Simulation summary

IGZO (InGaZnO4) (P2/m), F in an interstitial position adjacent to H in an interstitial position (F_i–H_i), chemically ordered cations, lowest-energy relaxed structure in each charge state by r²SCAN (remark: not checked against measurements) => lowest principal value of the force dipole tensor at defect charge q = 0 (positive when it dilates the crystal) 8.7 eV, intermediate principal elastic dipole component, charge 0 (sign convention: positive = expansive) 16.9 eV, largest eigenvalue of the defect force-dipole tensor at charge 0 (positive when the defect expands the lattice) 18.5 eV
amorphous Al2O3 on amorphous InGaZn4O7, O atom (bonded to 3 Al at 1.82 to 1.96 Å; 4.5 Å from the defect's centre; 5.3 Å into the amorphous Al2O3 from the interface) at an O vacancy (charge 0; 5.1 Å into the amorphous Al2O3 from the interface) in a stack by HSE06 (remark: one small model of the interface) => IAO partial charge on O in the ground state -0.88 e
β-Si3N4(0001) (NH2: 6.0 nm⁻², NH: 6.0 nm⁻²), etch step (*N)2(*NH)SiH + HCl(g) → (*N)2(*NH)SiCl + H2(g) (HCl replacing H), lateral cell size: 1.50 nm² by r2SCAN+rVV10 => length of the newly formed Si–Cl bond in the product 2.10 angstrom
the gas-phase dissociative ionization e⁻ + BBr3(CO) → BBr2(CO)⁺ + Br + 2 e⁻ by PBE0-D3(BJ)//ωB97X-D3(BJ) (remark: not checked against measurements) => E_th (thermochemical, 0 K) 10.65 eV
monoclinic HfO2 (P21/c), C on O's site next to interstitial H, on the O site with 4 Hf neighbours at a mean 2.20 Å, net spin 1 μB at charge -2 and 0 μB at charge -3 by HSE06 (remark: one charge is never the lowest (negative U); the pair isn't bound at some charges; such barriers missed their lab check, and real ones can be far lower) => classical electron capture barrier at charge -2 from the configuration coordinate diagram 0.65 eV, ΔE_b for e⁻ capture (Marcus), initial charge state -2 0.65 eV
gas-phase reaction SiCl(CH3)3 + cyclo[OSiH2OSiH2OSiH2] → Si(CH3)3(OSiH2OSiH2OSiH2Cl), second reactant: a molecular model of a siloxane ring of three Si; surface modeled: silica by ωB97X-D3(BJ) => r(Si–Cl) of the reacting bond in the first reactant 2.08 angstrom, Mayer bond index for the Si-Cl bond that reacts in the first reactant 1.09, Si Hirshfeld charge (first reactant) 0.39 e, Si–O bond length (reacting bond, second reactant) 1.64 angstrom, Si–O Mayer bond order in the second reactant (reacting bond) 1.11, Hirshfeld partial charge on Si at the reaction site of the second reactant 0.51 e
tetragonal P42/nmc phase of ZrO2 with La (12.5% of cation sites) and Ti (6.25% of cation sites), charge-balanced by vacancies on 3.12% of the O sublattice, zero stress, one Zr26La4Ti2O62 special quasirandom structure (SQS) by r²SCAN (remark: not checked against measurements; the tetragonal cell is distorted, and is tetragonal only on average) => shortest lattice parameter of the pseudocubic cell 5.160 angstrom, pseudocubic lattice parameter b_pc, with a_pc ≤ b_pc ≤ c_pc 5.202 angstrom, largest of the three pseudocubic cell lengths 5.205 angstrom
an N dangling bond (backed by two Si) with added H near the interface of Si3N4 on Si(001), 4.1 Å into the amorphous Si3N4 from interface 2 by r²SCAN (remark: one site in one model; a lower structure may be missing; not checked against measurements) => ΔE_rxn for passivation (ref. molecular H2, E_F at Si midgap, neg. = exothermic) -1.28 eV
Rh(111) surface reaction cyclo[CH(O)CH2CH2CHCHCH]* → 1,3-cyclohexadiene* + O*, chd: 1,3-cyclohexadiene by optB88-vdW//rev-vdW-DF2 (remark: the same calculation in rev-vdW-DF2 missed its lab check) => activation barrier relative to the adsorbed reactant 0.67 eV
reaction GeFCl3(g) + e⁻ → GeCl3⁺(g) + F⁻(g) + e⁻ by r2SCAN-D4//ωB97X-D3(BJ) (remark: not checked against measurements) => E_th (thermochemical, 0 K) 10.30 eV
bare (0001)-oriented ruthenium surface, C atom (in C8H20N2Si; bonded to 3 H and C; C-C 1.53 Å; one of 3 alike) of reacted SiH2(NHtBu)2 (split into C8H21N2Si (on Ru) and H (on Ru)), surface coverage 0.63 nm⁻² by r2SCAN+rVV10 (remark: other products may be lower) => C–H bond length 1.09 angstrom, vertical offset Δz from the highest non-H atom of the pre-adsorption surface 4.2 angstrom
a-In–Ga–Zn–O with cation ratio In:Ga:Zn = 4:2:3, Zn atom (bonded to 5 O; 3.99 Å from the defect) at interstitial H (charge -1; as a hydroxyl; nearest metals Ga at 2.4 Å, Zn at 2.6 Å, Zn at 2.8 Å, In at 2.9 Å and Ga at 3.0 Å) by r²SCAN (remark: such values missed their lab check; a learned potential made the glass; metals trap two of the electrons, and in HSE06 such forms are almost never as stable as charge +1) => ⁶⁷Zn quadrupole coupling constant (C_Q) 18.5 MHz, quadrupolar asymmetry 0.32
the aqueous equilibrium [Hf(OH)4(H2O)2] + NCS⁻ + H⁺ ⇌ [Hf(NCS)(OH)3(H2O)2] + H2O, ligand, in any protonation state: thiocyanate by DLPNO-CCSD(T)/CBS//B3LYP-D4 plus ωB97M-V/SMD solvation with no outer waters and a literature proton hydration energy (remark: not checked against measurements, and ωB97M-V/SMD's mean absolute error on binding constants is 8.1 log units) => log K at 25 °C 9.6
clean TiN(100), reaction [C5H4N]* + Mo(NtBu)2(NMe2)2 → NMe2* + [C5H4N]Mo(NtBu)2(NMe2)* (Mo(NtBu)2(NMe2)2 = bis(tert-butylimido)bis(dimethylamido)molybdenum) at a full inhibitor layer of pyridine (bound by pyridine → C5H4N* + ½ H2; 4.5 per nm²), at a gas pressure of 10 Pa, in a 1.78 nm² simulation cell by transition-state theory on optB88-vdW//r2SCAN+rVV10 (remark: not checked against measurements; from a constrained structure, not a true saddle; the final products' energy is unknown; with estimated vibrations) => log₁₀ of the net reaction rate per surface site (s⁻¹) at 150 °C, side reactions ignored -59.9, log₁₀ of the net reaction rate per surface site (s⁻¹) at 250 °C, side reactions ignored -49.8, log₁₀ of the net reaction rate per surface site (s⁻¹) at 350 °C, side reactions ignored -43.0
aluminum (Al) (Fm-3m), pure shear stress on the (111) plane in the [-1-12] direction by r²SCAN (remark: not checked against measurements; approximate; only a few wavevectors were tested) => ideal strength (true stress, limited by phonon instability) 6.39 GPa, shear strain (engineering) at the first loss of stability 16.9 %
tetragonal P42/nmc phase of ZrO2 with Gd (3.12% of cation sites) and Sc (3.12% of cation sites), charge-balanced by vacancies on 1.56% of the O sublattice, zero stress, one Zr30GdScO63 special quasirandom structure (SQS) by HSE06 (remark: the same calculation in r2SCAN+rVV10 missed its lab check) => tr(ε^S)/3 (static, relative) 47.8, lowest principal static dielectric constant at constant strain 19.8, intermediate principal value of the clamped static dielectric tensor 61.0, largest eigenvalue of the static dielectric tensor at fixed strain 62.6
amorphous SiO2 surface with an OH density of 4.1 nm⁻², reaction [CHO2]* + MoCl5 → Cl* + [CHO2]MoCl4 at a full inhibitor layer of HCOOH (bound by HCOOH + OH* → CHO2* + H2O; 4.1 per nm²), less one molecule per cell,, 1.45 nm² periodic slab model by rev-vdW-DF2//r2SCAN+rVV10 (remark: not checked against measurements; a higher saddle may lie on the way; an unconfirmed saddle; one patch of a glass that a learned potential made; the slab has a lower form) => transition-state energy relative to the separated reactants 0.25 eV, activation energy from the adsorbed state 1.05 eV
reaction Me-amd* → CH3NC(CH3)NCH2* + H* on Al-terminated RuAl(100), Me-amd: N,N'-dimethylacetamidinate by harmonic transition-state theory on rev-vdW-DF2 (remark: this method missed its lab check on barriers) => 200 °C forward rate constant, log10(k/s⁻¹) -2.9, 300 °C forward rate constant, log10(k/s⁻¹) -0.2, 400 °C forward rate constant, log10(k/s⁻¹) 1.7, common logarithm of the rate constant of the back reaction in s⁻¹ per site, at 300 °C and unit coverages 3.0
reaction AsOF(g) + e⁻ → AsO⁺(g) + F⁻(g) + e⁻ by PBE0-D3(BJ)//ωB97X-D3(BJ) (remark: not checked against measurements) => E_th (thermochemical, 0 K) 10.00 eV
silicon (Si), Cr at a substitutional site (Cr_Si), charge -1, spin 3/2, about C3v symmetry, nucleus: Si with 4 Si at 2.33 to 2.36 Å, 4.01 Å from the atom with the most spin, mean of 3 alike by PBEsol on HSE06 geometries => spin density integrated over the atom's Voronoi cell 0.010 electrons
fragmentation Ta(NH2)(HI)I(a) → Ta(NH2)I(a) + HI(a) on (10-11)-oriented ε-TaN with nitrogen termination by r2SCAN+rVV10//rev-vdW-DF2 (remark: the same calculation in rev-vdW-DF2 missed its lab check; only an estimate, as no saddle converged) => activation barrier relative to the adsorbed reactant 0.39 eV
Ag_Ni substitutional defect at the (110) twin boundary of MnP-type NiSi, GB solute coverage = 1.47 atoms nm⁻² by PBEsol (remark: not checked against measurements) => segregation energy relative to the equivalent site in bulk NiSi (negative if bound), most stable site -0.36 eV
alpha-alumina (R-3c), Al self-interstitial (Al_i), charge 0, spin 1/2, about C3 symmetry, nucleus: Al with 3 O at 1.80 Å and 1 Al at 2.24 Å, part of the defect, 2.42 Å from the atom with the most spin by HSE06 (remark: the state is in doubt; the isotropic part lacks core polarization) => ²⁷Al Fermi contact coupling A_iso 385 MHz, ²⁷Al dipolar hyperfine coupling b (A_∥ = a_iso + 2b) 44.0 MHz
anatase TiO2 with 1 Ti replaced by Zr in a supercell of 8 formula units, stress-free, space group P-42m, the ideal anatase cell's axes a ≤ b, single domain at 0 K and fixed strain by LDA (remark: the same calculation in r2SCAN+rVV10 missed its lab check) => mean static dielectric constant ε_0 50.4, static dielectric constant ε_0 in the a direction 63.1, zero-frequency dielectric constant for E ∥ b 63.1, static ε_r along c 25.1